Computed values

Compound; Space group; Theory; Result
GaP3O9; Cc; r2SCAN; "hole effective mass at 10° from the normal to the bc plane 3.1 m_0; hole mass along the b-axis 12 m_0; hole eff. mass (10° from c) 16 m_0"
Sr2ZnTeO6; C2/m; r2SCAN; "hole mass along the b-axis 1.2 m_0; hole eff. mass (3° from c) 2.3 m_0; hole effective mass at 3° from the normal to the bc plane 3.4 m_0"